Simulation summary

With LAK ΔSCF on r2SCAN geometries, we obtain for a Ti atom (bonded to 6 N at 1.77 to 2.41 Å; bonded to the added N; in the electrode's outer plane) at N on O's site (1.9 Å into the amorphous Al2O3 from the electrode's outer plane) in a stack of TiN(001)/a-Al2O3/TiN(001) (+5.2 O/nm²) (remark: atoms' shifts narrowly missed their lab check; one small model of the interface; the stack has a lower, rebuilt form) a ΔBE (Ti 2p, same atom, with defect minus without) of -0.54 eV.
Calculations on the third transition state in the aqueous oxidation of the Ge-Ge bond of Ge(OH)2F-GeH3 (a cluster model of germanium) by peracetic acid (3 further explicit waters, etchant at 1 mol/L, multistep oxidation; at this point: Ge-O forms, Ge-Ge breaks and O-O breaks) with B3LYP-D4/C-PCM yield a Ge–Ge distance to the leaving group of 2.570 angstrom and an imaginary frequency magnitude of 549 1/cm.
With r2SCAN+rVV10, we obtain for a surface Zn atom (bonded to 3 O, and to N of the adsorbate; 1.3 Å below the adsorbate-free surface's top heavy atom; one of 3 alike) beside the adsorbed product of the step OH* + N2H4 → NHNH2* + H2O on hydroxylated wurtzite ZnO(0001) surface with 5.6 OH per nm² in bridge sites (0.92 nm⁻² coverage) (remark: the slab has an unscreened polarization field; the product may have lower forms) a distance from Zn to its nearest bonded O neighbour of 1.93 angstrom, a maximum bond distance r_max(Zn–O) of 1.97 angstrom and a r(Zn_surf–N_ads) of 2.06 angstrom.
Calculations on a Cl atom (bonded to Ga of the surface; accepting an H bond from O) of reacted HCl (split into Cl (on Ga) and H (on O)) on bare β-Ga2O3(010) (coverage 0.73 per nm²) with r2SCAN ΔSCF on r2SCAN+rVV10 geometries (remark: its lab check passed, but had no case like this; the surface is metastable, as it has a lower form; other products may be lower) yield a Cl 2p3/2 core-level binding energy (CLBE, from the surface's pre-adsorption vacuum level, aligned to one measured peak) of 204.61 eV.
Calculations on gaseous Ti(CH2tBu)Cl3 (name: trichloro(neopentyl)titanium) with binary-encounter-Bethe (BEB) theory on Hartree-Fock orbitals with an ωB97M-V threshold (remark: not checked against measurements) yield a peak value of the total electron ionisation cross-section Q_ion of 24.4 Å² and a position of the maximum in the electron ionisation cross-section of 76 eV.
With r²SCAN, we obtain for B1-phase ZnS with Mg occupying 41.7% of cation sites (no applied stress, one SQS realization with cell contents Zn28Mg20S48) (remark: the same calculation in HSE06 missed its lab check) a calculated Eg (counting any defect levels) of 1.15 eV.
With GGA-PBEsol, we obtain for ZB Zn0.67Mg0.33O containing aluminum dopants on 8.33% of cation sites and compensating cation vacancies at a site fraction of 4.17% (no applied stress, one SQS realization with cell contents Zn26Mg16Al4O48) (remark: not checked against measurements) an a of 4.535 angstrom.
Calculations on a Si atom (in Cl3Si; bonded to 3 Cl, and to In of the surface) of the adsorbed product of the step Si2Cl6 → SiCl3* + SiCl3* (SiCl3 = trichlorosilyl) on clean (110) surface of InP (0.68 nm⁻² coverage) with HSE06 ΔSCF on r2SCAN+rVV10 geometries (remark: its lab check passed, but had no case like this; the product may have lower forms) yield a Si 2p3/2 core-level binding energy (CLBE, from the surface's pre-adsorption vacuum level, aligned to one measured peak) of 107.00 eV.
With PBEsol on r2SCAN+rVV10 geometries, we obtain for Cd in place of Al at the 180° domain wall on (11-20) in wurtzite AlN (the armchair inversion boundary, charge -1, one defect per 107 Å² of wall, wall moving held flat) (remark: not checked against measurements) a domain-wall propagation barrier in the absence of the defect, at equal wall area of 1.873 eV.
With r2SCAN-D4//ωB97X-D3(BJ), we obtain for the homogeneous gas reaction in which Nb(CH3)F4 and Al(CH3)3 swap ligands to yield Nb(CH3)2F3 and Al(CH3)2F (remark: not checked against measurements) a molar reaction enthalpy ΔrH at T = 298 K of -27.7 kJ/mol.
Calculations on the reaction HfBr2* + F* + SiBr4(g) → HfBr3* + SiFBr3(g) at a top Hf atom (originally bonded to 6 F; already out on the surface, 6.3 Å from its lattice site) on fluorinated monoclinic HfO2(-111), with 18.3 F per nm² (in a rebuilt form of the surface, 1.31 nm² cell) with r2SCAN+rVV10 (remark: not checked against measurements; the surface has many rebuilt forms, and lower ones may exist; the surface is metastable, as it has a lower form) yield a ΔE_rxn for the ligand-uptake step of -0.27 eV.
Calculations on tantalum incorporated on the silicon sublattice in 4H-SiC [#186] (4H polytype, charge -1, spin 1, on the quasi-cubic site of Si, about C3v symmetry, nucleus: C with 3 Si at 1.86 Å and 1 Ta at 2.21 Å, 2.21 Å from the atom with the most spin) with r2SCAN on HSE06 geometries yield a net spin within the atom's Voronoi cell of 0.042 electrons.
Calculations on an O atom (bonded to 4 In; 3.90 Å from the defect) at an O vacancy with one H 3.6 Å away (charge -1; as H on metal; the missing O was bonded to 3 In and 1 Zn; the metals nearest to the vacant site are In at 1.7 Å, In at 2.0 Å, In at 2.3 Å, In at 3.5 Å and In at 3.9 Å) in amorphous indium gallium zinc oxide with an atomic ratio of In:Ga:Zn = 10:1:1 with HSE06 on r2SCAN geometries (remark: such values missed their lab check; a learned potential made the glass; it may ionize in a larger cell; metals trap two of the electrons, and in HSE06 such forms are almost never as stable as charge +1) yield a ¹⁷O QCC (C_Q) of 1.71 MHz.
Calculations on molybdenum incorporated on the aluminum sublattice in PtAl2 intermetallic [#225] (Δμi ≤ 0 and vacancy E_f ≥ 0 as the only bounds on the rich limits, no limits from other compounds) with r²SCAN (remark: not checked against measurements) yield a solution energy of Mo under Pt-rich conditions, relative to bulk Mo of 0.96 eV and a solution energy of Mo under Al-rich conditions, relative to bulk Mo of 2.41 eV.
Calculations on the band of the C-C stretch of CH3 bonded to C (mixed with the symmetric N-C stretch of CH2 bonded to C and N; rock of CH3 bonded to C; the higher in wavenumber of 2 such; 5 modes per cell) at the reacting site after the step O-H* + Hf(NEt2)4 → O-Hf(NEt2)3* + HNEt2 on hydroxylated α-cristobalite SiO2(101) (single silanols, 4.9 OH/nm²) (computational cell 1.6 nm² in area) with GGA-PBEsol (remark: not checked against measurements; the product may have lower forms; rough, from few k-points) yield an infrared intensity per cell, sum of the two in-plane polarizations of 170 km/mol.
Calculations on the gas-phase protolysis Ga(C2H5)2Cl + HCl → Ga(C2H5)Cl2 + C2H6 with ωB97M-V//ωB97X-D3(BJ) yield a quantum tunnelling correction factor at 100 °C from the Eckart model for the highest transition state of 2, a quantum tunnelling correction factor at 200 °C from the Eckart model for the highest transition state of 1.5, a quantum tunnelling correction factor at 300 °C from the Eckart model for the highest transition state of 1.3 and a quantum tunnelling correction factor at 400 °C from the Eckart model for the highest transition state of 1.2.
Calculations on the gas-phase ion-pair formation e⁻ + ScH(tBu)2 → ScH(tBu)⁺ + tBu⁻ + e⁻ with B2GP-PLYP-D3(BJ)//ωB97X-D3(BJ) (remark: not checked against measurements) yield a thermodynamic energy threshold E_thr at 0 K of 8.37 eV.
Calculations on the reaction OH(surface) + 1/2 F2(g) → F(surface) + 1/2 O2(g) + 1/2 H2(g) on partially F-exchanged GaN(10-10) (1.0 OH per nm² replaced by F), originally with one OH on each top Ga and one H on each top N (periodic surface cell, 0.99 nm² in area) with RPBE//r2SCAN+rVV10 (remark: not checked against measurements) yield a mean energy change of the reaction on going from zero to this coverage of -0.65 eV.
With HSE06 on r2SCAN geometries, we obtain for Au on Ga's site at the Ga core of the Frank partial of vacancy type in gallium arsenide GaAs [#216] (b = 1/3⟨111⟩, line direction ⟨110⟩, stacking fault on (111), lowest-energy core structure found, one defect per 16.0 Å of dislocation line) (remark: not checked against measurements) a most stable charge state at the dislocation core with the Fermi level at mid-gap of 0.00 e, a most stable charge state in the bulk with the Fermi level at mid-gap of -1 e, a 0/-2 charge-state transition energy at the dislocation core, referenced to the bulk valence band edge of 1.01 eV, a Fermi level above the bulk VBM at which the defect in the bulk changes between charge states +1 and 0 of 0.02 eV, a Fermi level above the bulk VBM at which the defect in the bulk changes between charge states 0 and -1 of 0.36 eV and a Fermi level above the bulk VBM at which the defect in the bulk changes between charge states -1 and -2 of 0.70 eV.
Calculations on the ReCl5···SiH2 reactant complex on the gas-phase insertion pathway to Re(SiH2Cl)Cl4 (2S+1 = 3) with PBE0-D3(BJ)//ωB97X-D3(BJ) (remark: not checked against measurements; strong spin-orbit coupling is left out) yield a ΔH_298 with respect to the isolated reactants of -133.3 kJ/mol.
With HSE, we obtain for iron incorporated on the bismuth sublattice in rhombohedral Bi2Se3 a nearest-neighbor Fe-Se distance (charge state 0) of 2.54 angstrom, a Δr(Fe) from the lattice site, q = 0 of 0.18 angstrom, a nearest-neighbor Fe-Se distance (charge state -1) of 2.64 angstrom and a Δr(Fe) from the lattice site, q = -1 of 0.16 angstrom.
Calculations on an O vacancy (charge 0; 2.8 Å into the amorphous Al2O3 from the interface; nearest its centre are Al at 1.6 Å, Al at 1.7 Å and Al at 2.2 Å) in a stack of Al2O3 on (001) silicon with PBEsol on HSE06 geometries (remark: atoms' shifts narrowly missed their lab check; one small model of the interface) yield an initial-state contribution to the defect-induced O 1s binding-energy shift ΔEB of an individual atom 3.3 Å from the defect center (algebraically 2nd highest of 3 distinct shifts at that distance) of 0.11 eV, a defect-induced ΔEB(O 1s) (initial state, one atom 3.3 Å from the defect center, highest of 3 distinct values there) of 0.22 eV, an initial-state contribution to the defect-induced O 1s binding-energy shift ΔEB of an individual atom 3.5 Å from the defect center (algebraically lower of 2 distinct shifts at that distance) of -0.08 eV, an initial-state ΔBE(O 1s) due to the defect (single atom, higher ΔBE of 2 site types 3.5 Å from defect center) of 0.05 eV and a defect-induced initial-state ΔEB(Al 2p) for one atom at a distance of 3.5 Å from the defect center of 0.00 eV.
Calculations on N on As's site in InAl3As4 [P-43m] (an ordered alloy) with DD-RSH-CAM (remark: this charge state isn't settled) yield a nearest-neighbor N-Al distance (charge state 0) of 1.98 angstrom, a Δr(N) from the lattice site, q = 0 of 0.06 angstrom, a nearest-neighbor N-Al distance (charge state -1) of 1.95 angstrom, a Δr(N) from the lattice site, q = -1 of 0.19 angstrom, a nearest-neighbor N-Al distance (charge state -2) of 1.85 angstrom and a Δr(N) from the lattice site, q = -2 of 0.57 angstrom.
Calculations on a Zn atom (bonded to 4 O and 1 H; to 5 O without the defect; 1.91 Å from the defect) at interstitial H (charge -1; as H on metal; nearest metals Zn at 1.7 Å, Zn at 1.9 Å, Zn at 2.0 Å, Zn at 3.1 Å and Zn at 3.4 Å) in amorphous indium gallium zinc oxide with an atomic ratio of In:Ga:Zn = 1:3:6 with r²SCAN (remark: not checked against measurements; a learned potential made the glass; usually not the lowest form at this charge; includes a lasting rearrangement of the glass; without the cell's charged background, about 0.2 eV higher per unit of positive charge; with the core hole its sign may differ) yield an initial-state ΔBE(Zn 1s) vs. the Zn mean in the defect-free film of 0.52 eV and an initial-state contribution to the Zn 1s binding energy shift, referenced to the same atom with no defect present of 0.67 eV.